First-principles data

LAK run on NbFe2 (Fd-3m), spins alternating (001) planes finished: magnetic moment = 0.00 μB/atom